compound	symmetry	case	measured	theory	remark	result
NaCl-type LaS	-	-	Debye temperature 276 K (NaCl type, calorimetric, from specific heat at helium temperatures)	PW91	-	elastic stiffness constant C44 23.49 GPa; Poisson's ratio (Voigt–Reuss–Hill average) 0.285; longitudinal sound velocity vl (polycrystalline) 4.935 km s⁻¹; transverse acoustic velocity vT in polycrystalline form 2.705 km s⁻¹; Debye temperature (elastic) 304.2 K
GeIrPtSi	Pm	+3% (001) biaxial strain	-	DFT (PBE)	-	maximum distance from Si to its first-shell neighbors 2.996 Å; strain perpendicular to the (001) plane -2.863 %
HfMn6Sn6	P6/mmm	under uniaxial strain of +1.5% in the [0001] direction	-	DFT (PBEsol)	-	average lateral strain -0.245 %
CaO7Sr2Ti2	I4mm	under uniaxial strain of -0.75% in the [001] direction	-	DFT (PBE)	-	a 3.929 Å; c lattice constant 20.00 Å; D_calc 4.551 g/cm3; mean nearest-neighbour distance 2.091 Å; shortest Ca nearest-neighbour distance 2.352 Å; maximum distance from Ca to its first-shell neighbors 2.788 Å
NbO4Ru	Cmmm	under uniaxial strain of +2.4% in the [100] direction	-	DFT (LDA)	-	electronic DOS in a window of about ±0.2 eV centered on the Fermi energy 0.822 states/eV per atom; strain energy Es 6.613 meV/atom; uniaxial stress (+ tensile, − compressive) 6.975 GPa
SSeSn2	Pmm2	under uniaxial strain of -1% in the [010] direction	-	DFT (PBE)	-	mean atomic volume 27.2 A^3/atom
GeN2OSi	Cc	under uniaxial strain of +1% in the [010] direction	-	GLLB-SC	-	conduction-band effective mass 0.44 m_e
AlAs2Ga2N	P3m1	-	-	DFT (PBEsol)	-	bulk modulus K 83 GPa
TaZn2	Fd-3m	-	-	MACE-MPA-0 (machine-learned potential)	without LO-TO splitting	highest Γ-point phonon frequency 306 1/cm
half-Heusler BiNiY	-	-	-	DFT (PBE)	-	calculated band gap Eg 0.22 eV
AlAsInSb	Pmm2	at the lattice parameters of GaAlAsSb	-	DFT (PBEsol)	-	calculated band gap Eg 0.51 eV
InN3ScY	C2/m	C2/m ordering, 57% unlike pairs	-	PET-OMAD-S (machine-learned potential)	-	E − E(C2/m order, 71% unlike pairs) -12.45 meV/atom
YCd3	Fm-3m	at 1 GPa	-	optB88-vdW	-	electronic DOS in a window of about ±0.2 eV centered on the Fermi energy 0.345 states/eV per atom; average electron speed at the Fermi level 8.066 10⁵ m/s
MoO9W2	Cmmm	+4.5% (001) biaxial strain	-	HSE06@PBE	-	calculated minimum direct band gap 2.221 eV
Ag3Cu2NiSn2	Pmm2	-	-	DFT (PBEsol)	-	maximum distance from Ni to its first-shell neighbors 2.917 Å
O6Pb2SnTi	Fm-3m	under uniaxial strain of +1% in the [110] direction	-	DFT (PBE)	-	mean atomic volume 13.3 A^3/atom
Ag2CuSn	Pmm2	-	-	DFT (PBEsol)	doubtful: it includes the strain energy of another functional's geometry	E_f 0.03 eV/atom
Na3BaLuSe4	P-43m	+1.5% uniaxial strain along [001]	-	AM05	-	conduction-band effective mass 0.33 m_e
CMo3N3Ti	P3m1	-0.8% (0001) biaxial strain	-	DFT (r2SCAN)	-	mean atomic volume 9.9 A^3/atom
O6PbSrTi2	P4/mmm	P4/mmm ordering, 33% unlike pairs	-	PET-OMAD-S (machine-learned potential)	-	total energy with respect to the Fm-3m-ordered phase 0.817 meV/atom
CGe3Si2Ta2	Cmm2	-	-	DFT (LDA)	-	mean atomic volume 15.7 A^3/atom
Bi2S6Ti	Fdd2	-	-	DFT (LDA)	doubtful: it relaxed to a cell whose proportions differ from the given one's by over 8%	orientationally averaged effective hole mass (harmonic average) 0.408 m_e
Lu2ScNb	Pmm2	-	-	DFT (LDA)	-	mean atomic volume 22.4 A^3/atom
B2NP	R3m	-1.5% biaxial strain in the (0001) plane	-	DFT (PBE)	without LO-TO splitting	highest Γ-point phonon frequency 972 1/cm